Computed values

1. InAl2N3 in P-3m1, No. 164, +1.6% strain along the [11-20] axis, no transverse cell relaxation: DFT (r2SCAN) energy difference ΔE with respect to the unstrained lattice 3.447 meV per atom, uniaxial tensile stress (negative in compression) 7.345 GPa